DFT results

* Sr2TaNO3 (Cmcm), -3.6% biaxial strain parallel to (010): r2SCAN (remark: doubtful: two programs disagree under PBEsol) E_strain 35.08 meV/atom
* ordered ScSi0.5Ge0.5Se3 (R3), -4.5% biaxial strain parallel to (0001): MACE-MPA-0+D3(BJ) (machine-learned potential) E_strain 37.90 meV/atom, average in-plane stress (σ_xx + σ_yy)/2 (tensile > 0) -6.224 GPa
* Ni2B (I4/mcm), +2.4% uniaxial strain along [001]: PET-OMAD-S (machine-learned potential) E_strain 3.919 meV/atom, applied uniaxial stress (σ > 0 for tension) 6.092 GPa
* roquesite (copper indium sulfide), +1.5% biaxial strain parallel to (001): PET-MAD-S 1.6 (machine-learned potential) E_strain 1.649 meV/atom, average in-plane stress (σ_xx + σ_yy)/2 (tensile > 0) 0.820 GPa